DFT results

We ran MACE-MPA-0 (machine-learned potential) on Al2BN2As (No. 156) and found that its lowest optical phonon at the zone centre (negative if imaginary) is 44.18 cm⁻¹. When Ti8W (I4/mmm) is calculated with DFT-r2SCAN, the lowest optical phonon at the zone centre (negative if imaginary) is -106.1 cm⁻¹. When Mn4CaBaP4 (No. 6) is calculated with PET-OMat-S (machine-learned potential), the lowest optical phonon at the zone centre (negative if imaginary) is 80.80 cm⁻¹. We ran DFT-HSE06 on Ca2Cu3Ga (R-3m) and found that its lowest optical phonon at the zone centre (negative if imaginary) is 98.78 cm⁻¹. We ran PET-OMat-S (machine-learned potential) on Rb2NiH4 (I4/mmm) and found that its lowest optical phonon at the zone centre (negative if imaginary) is 66.27 cm⁻¹. We ran PET-OMat-S (machine-learned potential) on MgCdSeTe (No. 31) and found that its lowest optical phonon at the zone centre (negative if imaginary) is 34.57 cm⁻¹. When PdNi2Si4 (R-3m) is calculated with MACE-MPA-0 (machine-learned potential), the lowest optical phonon at the zone centre (negative if imaginary) is 82.22 cm⁻¹. When AlBaGeH (No. 156) (under uniaxial strain of +1.5% in the [0001] direction, other dimensions fixed) is calculated with DFT-PBEsol, the lowest optical phonon at the zone centre (negative if imaginary) is 106.3 cm⁻¹. When PbMgKCs (No. 11) is calculated with PET-OMAD-S (machine-learned potential), the lowest optical phonon at the zone centre (negative if imaginary) is 30.46 cm⁻¹. When In8CoSc2 (No. 123) is calculated with DFT-PBEsol, the lowest optical phonon at the zone centre (negative if imaginary) is 53.92 cm⁻¹. We ran PET-OMat-S (machine-learned potential) on Co5Pd3 (Pmm2) and found that its lowest optical phonon at the zone centre (negative if imaginary) is 64.53 cm⁻¹. We ran PET-OMat-S (machine-learned potential) on Al3Cu4Ta (No. 123) and found that its lowest optical phonon at the zone centre (negative if imaginary) is 82.76 cm⁻¹. We ran PET-OMAD-S (machine-learned potential) on Zn3HgS3Se (No. 156) and found that its lowest optical phonon at the zone centre (negative if imaginary) is 15.84 cm⁻¹. We ran PBEsol+D3 on SnCdCl6 (No. 149) and found that its lowest optical phonon at the zone centre (negative if imaginary) is 35.61 cm⁻¹. When Pd5Ag2Sb (I4/mmm) is calculated with PET-OMat-S (machine-learned potential), the lowest optical phonon at the zone centre (negative if imaginary) is 83.22 cm⁻¹. When K2AuCuSe2 (C2/m) is calculated with PET-OMAD-S+D3(BJ) (machine-learned potential), the lowest optical phonon at the zone centre (negative if imaginary) is 17.80 cm⁻¹.